DFT results

PBEsol gives W on Hf's site in monoclinic HfO2 in P21/c (charge +2) a nearest-neighbor W–O distance of 1.88 Å, a bond-stretching force constant k between W and its nearest O neighbor of 14.8 eV/Å², a 2nd shortest W-O interatomic distance around W of 1.90 Å, a k_stretch(W–O) for the 2nd closest O atom to W of 11.8 eV/Å², a separation between tungsten and its 3rd closest neighbouring oxygen atom of 1.99 Å and a spring constant for stretching between tungsten and the 3rd closest oxygen atom of 7.7 eV/Å².